Calculated properties

According to DD-PBE0, N_O in amorphous In-Ga-Zn-O (In:Ga:Zn = 5:1:3) (nearest neighbors of the original O atom: Zn (1.99 Å), In (2.08 Å), Zn (2.12 Å), In (2.19 Å)) (remark: a learned potential made the glass; not checked against measurements, and a related check on crystals missed; one site in one model; may include the glass's own relaxation) has a transition level ε(+1/−1) measured down from the CBM of 0.82 eV and a transition level ε(+1/−1) measured from the VBM of 2.05 eV. At the DFT-HSE06 level, F_O in amorphous In-Ga-Zn-O (In:Ga:Zn = 3:2:1) (in place of an O atom that was bonded to two Ga (1.88, 1.89 Å) and two In (2.25, 2.29 Å)) (remark: a learned potential made the glass; not checked against measurements; one site in one model; includes a lasting rearrangement of the glass) shows a transition level ε(+1/−1) measured down from the CBM of -0.63 eV. At the DD-PBE0 level, N_O in amorphous In-Ga-Zn-O (In:Ga:Zn = 10:1:1) (O site, originally CN = 4 with r(O–In) = 2.09, 2.15, 2.26, 2.42 Å) (remark: a learned potential made the glass; not checked against measurements, and a related check on crystals missed; a single hole may be bound too weakly; one site in one model; includes a lasting rearrangement of the glass) shows a transition level ε(+1/0) measured down from the CBM of 0.45 eV and a transition level ε(+1/0) measured from the VBM of 2.27 eV. At the HSE06 (relaxed in HSE06) level, low-density amorphous InGaZnO4 (5.53 g/cm³) with an O vacancy (realization no. 8 of the 168-atom cell) (remark: a learned potential made the glass; not checked against measurements; the RPA puts such levels lower in energy) shows an Ec − E(+2/0), lowest-energy site for each charge state of 0.17 eV.